Q: What does HSE06 give for Na₂AgBi [Cmcm]?
A: The calculated band gap is 0.82 eV.